First-principles data

In<sub>2</sub>CdGeO<sub>6</sub> in R3, rhombohedral, neutral H interstitial, relative to the pure elements, supercell of 40 atoms by PET-OMat-S (machine-learned potential) => formation energy 0.22 eV
NiRuTi<sub>2</sub>Sb<sub>2</sub> in I-42d, tetragonal, (110) facet, 4.2 Å thick layer by HISS => calculated band gap 0.91 eV
MoV<sub>6</sub>Si in Pm-3, cubic by r2SCAN meta-GGA => density of states within about 0.4 eV of the Fermi level 0.884 states/eV per atom
Zn<sub>4</sub>HgS<sub>3</sub>Te<sub>2</sub> in Cm, monoclinic by Stillinger-Weber (force field) => lowest optical phonon at the zone centre (negative if imaginary) 59.18 cm⁻¹
MnRb<sub>3</sub>H<sub>5</sub> in I4/mcm, tetragonal, neutral H vacancy (1-fold site), relative to the pure elements, supercell of 36 atoms by DFT-LDA (remark: not the ground state; doubtful: it includes the strain energy of another functional's geometry) => formation energy 1.20 eV
Co<sub>8</sub>HfMg<sub>3</sub> in P3m1, trigonal, neutral Mg vacancy (next to 12 Co and 4 Mg), 36-atom host supercell by r2SCAN meta-GGA (remark: doubtful) => net spin moment of the cell 36.05 μB
Al<sub>2</sub>GaIn<sub>3</sub>AsP<sub>5</sub> in Cm, monoclinic by r2SCAN meta-GGA => formation energy -0.49 eV per atom
1T-TaS2 in P-3m1 by optB88-vdW (remark: doubtful: the cell's symmetry or starting geometry may have kept it from a lower structure) => density of states within about 0.4 eV of the Fermi level 0.482 states/eV per atom
Ba2HfSe4 in I4/mmm by DFT-LDA (remark: doubtful: it includes the strain energy of another functional's geometry) => formation energy -1.74 eV per atom
GaIn<sub>2</sub>Te<sub>3</sub> in I4/mmm, tetragonal, (110) facet, 9.1 Å thick layer by DFT (PBEsol) => surface energy 0.26 J/m²
CuLaO<sub>2</sub> in P6<sub>3</sub>/mmc, hexagonal by r2SCAN meta-GGA => lattice constant a 3.843 Å, lattice constant c 11.30 Å
Rh<sub>3</sub>MnHf<sub>4</sub> in P4/mmm, tetragonal by MACE-MPA-0 (machine-learned potential) (remark: without LO-TO splitting) => highest zone-center phonon frequency 204 cm⁻¹
Li3MnO4 in Pmn21, F substituting for O (site 1 of 3), 6.25% F by r2SCAN meta-GGA => net spin moment of the cell 9 μB, largest spin moment on one atom 2.421 μB
Cu2ZrS3, sheet by GAM => calculated widest gap near the Fermi level 0.807 eV, calculated gap between filled and empty levels 0.807 eV
B20 iron monosilicide, Sc atom occupying a Fe lattice site, 1 of 32 replaced by r2SCAN meta-GGA (remark: doubtful: the cells may be in different spin or electronic states, so their differences needn't come from the stated change) => substitution energy 0.29 eV
ZrTaS<sub>4</sub> in P2/m, monoclinic, neutral Ta self-interstitial, 24-atom host supercell by DFT-LDA => density of states within about 0.4 eV of the Fermi level 0.496 states/eV per atom
A-type holmium sesquioxide, (0001) facet, 11.5 Å thick layer by HSE06 hybrid DFT (remark: not the ground state) => electron affinity 1.96 eV
PbCa<sub>2</sub>Br<sub>6</sub> in C2/m, monoclinic, freestanding sheet, layer count 2 by HSE06+D3 => mean distance to the nearest neighbour 2.927 Å, height between the outermost atoms 9.727 Å, mean spacing of the layers 6.458 Å
InBiS in C2/m, sheet, 1 layer by HSE06+D3 => calculated smallest direct gap 1.958 eV
Ga<sub>4</sub>V<sub>2</sub>Ca in I4/mmm, tetragonal by HSE06 hybrid DFT => density of states within about 0.2 eV of the Fermi level 0.310 states/eV per atom
CoFe<sub>7</sub>B<sub>4</sub> in Amm2, orthorhombic, Mn atom occupying a Fe lattice site (site 2 of 5), 1 of 21 replaced by BEEF-vdW (remark: doubtful: it includes the strain energy of another functional's geometry) => substitution energy 0.00 eV
Pt<sub>3</sub>Ti<sub>2</sub> in Cmcm, orthorhombic, (001) facet, 9.2 Å thick layer by DFT (PBEsol) => calculated band gap 0.00 eV
Hg<sub>2</sub>Cd<sub>2</sub>SSe<sub>3</sub> in Pm, monoclinic, Cl atom occupying a Se lattice site (site 1 of 3), 1 of 12 replaced by DFT-LDA (remark: doubtful: it includes the strain energy of another functional's geometry) => substitution energy -0.04 eV
In<sub>6</sub>Ti<sub>5</sub> in Immm, orthorhombic, (001) facet, 13.2 Å thick layer by r2SCAN meta-GGA => density of states within about 0.2 eV of the Fermi level 0.992 states/eV per atom